compound, symmetry, system, experiment, functional, remark, EA [eV]
orthorhombic hafnium orthosilicate (HfSiO4), "Cmmm, No. 65", "(010) slab, 6.5 Å thick film", -, DFT (LDA), -, 5.8
rock salt yttrium mononitride, "Fm-3m, No. 225", "(001) slab, 9.8 Å thick film", -, DFT-PBE, -, 2.9
tetragonal bismuth oxytelluride (Bi2O2Te), "I4/mmm, No. 139", "(100) slab, 3.9 Å thick film", -, DFT-PBE, -, 3.6
cubic cadmium sulphide, "F-43m, No. 216", "(110) slab, 10.3 Å thick film", CdS (P63mc): electron affinity = 4.5 eV (n-type), DFT-PBEsol, -, 4.4
orthorhombic Ga3PAs2, "Imm2, No. 44", "(010) slab, 6.0 Å thick film", -, DFT-r2SCAN, -, 4.8
CaCl2-type calcium bromide, "Pnnm, No. 58", "(001) slab, 10.8 Å thick film", -, revTPSS, -, 1.7
cadmium telluride (CdTe), -, "(110) slab, 4.7 Å thick film", "CdTe (zinc blende, F-43m): electron affinity = 4.3 eV", DFT (LDA), -, 3.6
rhombohedral rhodium sesquioxide (Rh2O3), "R-3c, No. 167", "(0001) slab, 6.9 Å thick film", -, DFT-r2SCAN, -, 4.5
rhombohedral magnesium silicon nitride (MgSiN2), "R3m, No. 160", "(11-20) slab, 7.7 Å thick film", -, DFT-PBE, -, 3.3
Sc5GaN6, C2/m, "(100) surface, 13.5 Å film", -, DFT-PBE, -, 3.3
Sc4S3Se3, -, freestanding sheet, -, DFT-PBE, -, 5.0
Sc2InN3, -, "(001) film, about 10 Å thick ({110} on the underlying cubic axes), with Al for the outermost Sc", -, DFT-PBEsol, -, 4.8
berndtite (tin(IV) sulfide), "P-3m1, No. 164", "freestanding sheet, 1-layer", "SnS2 (P-3m1): electron affinity = 4.16 eV (single crystal, 300 K, slight surface contamination, possible band bending, XPS and IPES)", r2SCAN+D3(BJ), -, 5.2
tiemannite (mercuric selenide), -, "(110) slab, 8.9 Å thick film", -, TPSS, -, 4.7
tetragonal YScN2, "P4/mmm, No. 123", "(110) slab, 4.7 Å thick film", -, PW91, -, 2.4
orthorhombic MgZn2O3, "Imm2, No. 44", "(010) slab, 14.5 Å thick film", -, HSE06@PBE, -, 4.2
rhombohedral BiSbTe3, "R3m, No. 160", "freestanding sheet, 3 ML", -, PBE+D3(BJ), doubtful, 4.4
indium(III) phosphide (InP), -, "(110) slab, 10.4 Å thick film", "electron affinity = 4.38 eV (single crystal, (110) face, photoelectric threshold minus gap)", DFT-PBEsol, -, 4.2
trigonal CdZn3S4, "P3m1, No. 156", "(11-20) slab, 3.9 Å thick film", -, DFT-PBE, -, 3.5
tetragonal GaAl4P5, "I-4m2, No. 119", "(100) slab, 5.8 Å thick film", -, DFT-HSE06, -, 4.9
NbS2Cl2, C2/m, "sheet, 1 layer", -, DFT (LDA), -, 4.2
SnO2, P63mc, "sheet, 2 layers", "SnO2 (rutile, P42/mnm): electron affinity = 4.5 eV (approximate, from conduction band minimum versus vacuum)", r2SCAN+D3(BJ), doubtful, 5.7
In2Al3P4As, Imm2, "(100) surface, 4.0 Å film", -, DFT-PBE, -, 3.8
rhombohedral strontium nitride fluoride (Sr2NF), "R-3m, No. 166", "(11-20) slab, 7.6 Å thick film", -, DFT-PBE, -, 1.8